DFT results

With r2SCAN with hybrid band edges, we obtain for amorphous La1O1.09N0.27 on 4H-SiC (remark: a learned potential made the glass; this method failed a lab check: barrier for electrons) a barrier height for electrons going from 4H-SiC to La₁O₁.₀₉N₀.₂₇ of -0.529 eV. Calculations on YIn/H-terminated diamond(100) with r2SCAN yield an interface energy of 1.11 J m⁻². Calculations on Gd₃BiO₃(201̄) with a cubic LaAlO₃(110) overlayer with r2SCAN+rVV10 with HSE06 band edges (remark: 4f levels left out) yield a barrier height for holes going from LaAlO₃ to Gd₃BiO₃ of -4.84 eV and a barrier height for electrons going from Gd₃BiO₃ to LaAlO₃ of -0.60 eV. Calculations on Pb(001)/NiSi₂(111) with r2SCAN+rVV10 yield a work of interfacial separation per unit area of 1.22 J m⁻², a work of adhesion Wad (at most 2γ_metal) of 0.93 J m⁻², a wetting angle of 0 ° and an equilibrium interfacial distance d0 of 2.35 Å. Calculations on the cubic NbN(100)/LuMg(110) interface with r2SCAN+rVV10 yield an interface separation energy of 2.67 J m⁻², a shortest interatomic distance across the interface of 2.20 Å and a contact potential difference Φ(NbN) − Φ(LuMg) of -0.75 eV. With r2SCAN+rVV10 with HSE06 band edges, we obtain for GeSe(001) with a ScNiSb(110) overlayer a barrier height for holes going from ScNiSb to GeSe of 0.04 eV and a barrier height for electrons going from GeSe to ScNiSb of -0.93 eV. Calculations on S substituting for As at the TiN(001)/In₀.₅Ga₀.₅As(001) interface (1.44×10¹⁴ per cm²) with r2SCAN (remark: the Fermi level reaches a band edge; an idealized interface; this method failed its lab check on Si and Ge) yield an electron barrier change due to interface doping, ΦBn(doped) − ΦBn(clean) of 0.17 eV. Calculations on the Cs₂TeBr₆(100)/AlGaAs₂(001) [zincblende (100)] interface with r2SCAN+rVV10 yield an interface separation energy of 0.25 J m⁻², a shortest interatomic distance across the interface of 2.63 Å and a dipole-induced potential shift at the interface of -1.46 eV.